Computed values

MN15 run on AgNaIn2Se4 (space group I-42m) finished: calculated electronic band gap = 2.43 eV
PBEsol run on ordered NaSr0.5Ca0.5MgSiN3 (space group C2) (remark: doubtful) finished: hole effective mass (harmonic mean over directions) = 1.533 mₑ